Calculated properties

When V₅B₆ (space group Cmmm) is calculated with r²SCAN, the calculated bandgap is 0.00 eV.
When Ho₃Li₄SbSe₈ (space group R-3m) is calculated with r2SCAN shifted to the HSE06 gap, the n⊥c (λ = 589 nm) is 3.12 and the refractive index for 589 nm light polarised parallel to the c-axis is 2.86.
We ran r2SCAN+rVV10 on NiS6F2 (space group C2/m) and found that its energy offset between the first and second valence bands is 0.26 eV.
We ran r2SCAN+rVV10 on NiV2Te5 (space group Cmcm) and found that its magnetization M is 0.00 Bohr magnetons per atom.
When MoPuB₄ (space group Pbam) is calculated with r²SCAN, the max. atomic-sphere spin moment ms is 4.34 μ_B and the energy change from the most favourable altermagnetic order to the most favourable competing order is -52 meV per magnetic atom.
When InZn₂Ag₈ (space group C2/m) is calculated with r²SCAN, the formation energy per atom is -0.03 eV atom⁻¹.
When Y3NiPt2Pb3 (space group P-62m) is calculated with r²SCAN, the shortest Ni–Pb distance is 2.74 Å, the shortest Pt–Pb distance is 2.92 Å and the shortest Y–Pt distance is 3.03 Å.
We ran r2SCAN+U+rVV10 on CrIn₂ZnCl₆ (space group Cm) and found that its electron density-of-states effective mass is 6.7 m₀, its effective conduction band density of states (300 K) is 4.3e+20 cm^-3, its ΔE to next CB (same spin) is 1.33 eV, its hole effective mass mp* is 31 m₀, its valence-band density-of-states effective mass is 16 m₀ and its effective density of states at the valence band edge at room temperature is 1.6e+21 cm^-3.
When Al₁₁W₄ (space group P-1) is calculated with r²SCAN (remark: metallic, and in good metals electrons carry most of the heat), the Pugh's ratio B/G is 1.73, the vl is 5.87 km s⁻¹, the shear-wave speed cs is 3.35 km s⁻¹, the Debye velocity is 3.73 km s⁻¹, the Debye temperature is 443 K and the minimum lattice contribution to the thermal conductivity is 1.1 W/(m·K).
We ran r²SCAN on Ag2TeF6 (space group P42/mnm) and found that its EFG Vzz (Ag) is 2.99 ×10²¹ V/m², its Ag quadrupolar asymmetry parameter ηQ is 0.79, its EFG Vzz (Te) is 1.51 ×10²¹ V/m² and its Te quadrupolar asymmetry parameter ηQ is 0.52.
When PdNi₈Y₃ (space group R3m) is calculated with r²SCAN, the ρλ along the worst axis is 20.0 ×10⁻¹⁶ Ω m² and the spin polarisation of the current is 8 %.
When AlCuAu₂ (space group I-4m2) is calculated with r²SCAN, the spectral extent of optical hyperbolicity is 0.00 eV and the average interband dielectric loss factor ε″ over the 800–2500 nm band is 33.
When nickel trialuminide (NiAl₃) (space group Cmcm) is calculated with r²SCAN, the Ni 3d partial density of states at the Fermi level per eV per Ni atom is 0.28 and the Al 3p partial density of states at the Fermi level per eV per Al atom is 0.20.
When MoPt6Ag (space group P4/mmm) is calculated with r²SCAN, the ⟨q_Bader⟩(Mo) is 1.33 e, the ⟨q_Bader⟩(Pt) is -0.27 e and the ⟨q_Bader⟩(Ag) is 0.28 e.
When PtRhYSi₂ (space group I-4m2) is calculated with r²SCAN, the absorption cross section per unit volume of a small sphere in water from 400 to 700 nm is 21 μm²/μm³ and the absorption cross section per unit volume of a small sphere in water from 700 to 1350 nm is 4.6 μm²/μm³.
When Cs2TeO4 (space group Pnma) is calculated with r²SCAN, the elastic stiffness C11 is 42.6 GPa, the elastic stiffness C12 is 11.7 GPa, the elastic stiffness C13 is 14.1 GPa, the elastic stiffness C22 is 28.9 GPa, the elastic stiffness C23 is 15.5 GPa and the elastic stiffness C33 is 35.2 GPa.
When IrNiSe₄ (space group C2/m) is calculated with r2SCAN+rVV10, the absorption cross section per unit volume of a small sphere in water from 400 to 700 nm is 18 μm²/μm³ and the absorption cross section per unit volume of a small sphere in water from 700 to 1350 nm is 5.5 μm²/μm³.
When Pd₅Sr₂Ge₄ (space group Cmce) is calculated with r²SCAN, the modulus of the germanium nuclear quadrupole coupling e²Qq/h is 45.7 MHz and the highest nuclear quadrupole resonance frequency of germanium is 7.57 MHz.
When Ru₄NbHf₃ (space group Pmmm) is calculated with r²SCAN, the elastic stiffness C11 is 366 GPa, the elastic stiffness C12 is 144 GPa, the elastic stiffness C13 is 145 GPa, the elastic stiffness C22 is 338 GPa, the elastic stiffness C23 is 171 GPa and the elastic stiffness C33 is 341 GPa.
We ran r²SCAN on Pt₃Rh₄Mo₂ (space group C2/m) and found that its ⟨q_Bader⟩(Mo) is 1.02 e, its ⟨q_Bader⟩(Rh) is -0.11 e and its ⟨q_Bader⟩(Pt) is -0.53 e.
When Ba4Co2S4I5 (space group I4/m) is calculated with HSE06, the calculated bandgap is 1.65 eV.
We ran r²SCAN on Ru₅Ta₂B₂As (space group P4/mbm) and found that its reflectance at 450 nm is 52 %, its reflectance at 550 nm is 53 %, its reflectance at 633 nm is 52 % and its reflectance at 650 nm is 52 %.
When Ni₂Rb₂TeO₆ (space group C2/m) is calculated with r2SCAN+U, the hole effective mass along the b axis is 6.5 m₀ and the hole effective mass at 9 degrees from the direction perpendicular to the bc plane is 20 m₀.
We ran r2SCAN+rVV10 on C₂₄H₁₂Cl₄FeO₁₀S₈ (space group C2/m) and found that its magnetization M is 0.07 Bohr magnetons per atom.
We ran r²SCAN on Tc₅CrTi₄ (space group P4/mmm) and found that its ⟨q_Bader⟩(Ti) is 1.29 e, its ⟨q_Bader⟩(Cr) is 0.54 e and its ⟨q_Bader⟩(Tc) is -1.14 e.
We ran r2SCAN + SOC on Bi₄PbTe₇ (space group P-3m1) and found that its valence-band spin splitting is 0.00 meV, its valence-band spin-splitting coefficient α is 0.00 eV Å, its CB spin splitting is 0.00 meV and its conduction-band spin-splitting coefficient α is 0.00 eV Å.
When C₂₀H₂₂O₄ (space group C2) is calculated with r2SCAN+rVV10, the electron mass parallel to the b-axis is 5.8 m₀ and the electron mass parallel to the a-axis is 6.4 m₀.
We ran r2SCAN+rVV10 on Bi₃PdCa (space group Amm2) and found that its optical dielectric constant (real part, 633 nm) is -10 and its Im(ε) at 633 nm is 21.
We ran r²SCAN on K₂H₅F₇ (space group P2₁/c) and found that its elastic shear modulus is 9.2 GPa, its elastic modulus is 24.1 GPa, its Poisson's ratio is 0.30, its density is 2.17 g cm⁻³, its bulk modulus (K) is 20.3 GPa and its universal anisotropy index (5G_V/GR + KV/KR − 6) is 0.05.
When MnBeRb₂S₄ (space group Fddd) is calculated with r2SCAN+rVV10, the n(Rb 4p) per atom summed over filled states is 6.0, the occupied Rb 4p band center relative to the valence band maximum is -10.61 eV, the n(Mn 3d) per atom summed over filled states is 5.3, the occupied Mn 3d band center relative to the valence band maximum is -2.92 eV, the n(S 3p) per atom summed over filled states is 4.8 and the occupied S 3p band center relative to the valence band maximum is -2.39 eV.
When Al₄Ga₂PtLa (space group P4/mmm) is calculated with r²SCAN, the unscreened Drude plasma energy is 4.19 eV, the lowest bare plasma energy over all polarisations is 3.65 eV, the energy of the lowest-lying plasmon is 14.83 eV, the solar absorptance of an opaque sample is 43 %, the VLT (10 nm film) is 23 % and the spectral extent of optical hyperbolicity is 0.00 eV.
When Ni₁₆MgCa₂ (space group R3m) is calculated with r²SCAN (remark: metallic, and in good metals electrons carry most of the heat), the Pugh's ratio B/G is 1.91, the vl is 5.85 km s⁻¹, the shear-wave speed cs is 3.25 km s⁻¹, the Debye velocity is 3.62 km s⁻¹, the Debye temperature is 463 K and the minimum lattice contribution to the thermal conductivity is 1.3 W/(m·K).